- Sc₂PtSi (P2₁/m): r²SCAN interband ε2 (0.5 eV) 39, interband ε2 (0.75 eV) 39, interband ε2 (1 eV) 38, interband ε2 (1.25 eV) 29, interband ε2 (1.5 eV) 25, interband ε2 (2 eV) 19
- Sc₂CH₂ (P3̄m1): r²SCAN interband ε2 (3 eV) 5.3, interband ε2 (5 eV) 7.4
- SrPtGe₂ (R3̄m): r²SCAN interband ε2 (0.5 eV) 18, interband ε2 (0.75 eV) 9.2, interband ε2 (1 eV) 21, interband ε2 (1.25 eV) 20, interband ε2 (1.5 eV) 16, interband ε2 (2 eV) 13
- MnPtCuZn (F4̄3m): r²SCAN interband ε2 (0.5 eV) 49, interband ε2 (0.75 eV) 42, interband ε2 (1 eV) 42, interband ε2 (1.25 eV) 38, interband ε2 (1.5 eV) 26, interband ε2 (2 eV) 22
- Ni₅Al₃Si₂ (Cmcm): r²SCAN interband ε2 (3 eV) 11, interband ε2 (5 eV) 12
- Ca2Pd3AuSb4 (P-4m2): r²SCAN interband ε2 (3 eV) 10, interband ε2 (5 eV) 7.6
- Rh₂PdSb (I4/mmm): r²SCAN interband ε2 (0.5 eV) 42, interband ε2 (0.75 eV) 35, interband ε2 (1 eV) 34, interband ε2 (1.25 eV) 36, interband ε2 (1.5 eV) 32, interband ε2 (2 eV) 20
- ScPtAu₂ (I4̄m2): r²SCAN interband ε2 (3 eV) 19, interband ε2 (5 eV) 12
- CaSn₂Sb₂ (R3̄m): r2SCAN+rVV10 interband ε2 (3 eV) 33, interband ε2 (5 eV) 3.0
- BaAgAu₂ (R3̄m): r²SCAN interband ε2 (0.5 eV) 7.6, interband ε2 (0.75 eV) 14, interband ε2 (1 eV) 28, interband ε2 (1.25 eV) 27, interband ε2 (1.5 eV) 23, interband ε2 (2 eV) 12
- SrPtAl (P2₁3): r²SCAN interband ε2 (3 eV) 8.3, interband ε2 (5 eV) 3.9
- Mg₅AuZn₂ (I4/mcm): r²SCAN interband ε2 (0.5 eV) 186, interband ε2 (0.75 eV) 113, interband ε2 (1 eV) 74, interband ε2 (1.25 eV) 65, interband ε2 (1.5 eV) 32, interband ε2 (2 eV) 12
- TaNb2Ru (P4/mmm): r²SCAN interband ε2 (3 eV) 20, interband ε2 (5 eV) 15
- NbV₃Ga₂C₂ (P3m1): r²SCAN interband ε2 (0.5 eV) 32, interband ε2 (0.75 eV) 32, interband ε2 (1 eV) 30, interband ε2 (1.25 eV) 21, interband ε2 (1.5 eV) 18, interband ε2 (2 eV) 20
- TaAgZn₂ (P4/mmm): r²SCAN interband ε2 (0.5 eV) 45, interband ε2 (0.75 eV) 36, interband ε2 (1 eV) 29, interband ε2 (1.25 eV) 26, interband ε2 (1.5 eV) 21, interband ε2 (2 eV) 16
- LaPd₄Sn₁₂ (Im3̄): r²SCAN interband ε2 (0.5 eV) 105, interband ε2 (0.75 eV) 75, interband ε2 (1 eV) 51, interband ε2 (1.25 eV) 40, interband ε2 (1.5 eV) 33, interband ε2 (2 eV) 31
- Ba3Al2Sn2 (Immm): r²SCAN interband ε2 (0.5 eV) 3.7, interband ε2 (0.75 eV) 8.0, interband ε2 (1 eV) 10, interband ε2 (1.25 eV) 11, interband ε2 (1.5 eV) 12, interband ε2 (2 eV) 14
- Hf₃Zr₃ZnBi₂ (P6̄2m): r²SCAN interband ε2 (3 eV) 14, interband ε2 (5 eV) 9.8
- Fe₁₅Pd (Pm3̄m): r²SCAN interband ε2 (3 eV) 15, interband ε2 (5 eV) 5.5
- PrCdTl (P6₃/mmc): r²SCAN interband ε2 (0.5 eV) 66, interband ε2 (0.75 eV) 28, interband ε2 (1 eV) 28, interband ε2 (1.25 eV) 26, interband ε2 (1.5 eV) 23, interband ε2 (2 eV) 19
- HfCu₄Al₈ (I4/mmm): r²SCAN interband ε2 (3 eV) 24, interband ε2 (5 eV) 7.3
- Rh₅Ir₄Cu (P4/mmm): r²SCAN interband ε2 (3 eV) 16, interband ε2 (5 eV) 4.4
- Tl₂GeAs₂Te₆ (P3̄): r2SCAN+rVV10 interband ε2 (3 eV) 18, interband ε2 (5 eV) 9.6
- BaNiBiAs (P4/nmm): r2SCAN+rVV10 interband ε2 (3 eV) 5.7, interband ε2 (5 eV) 6.7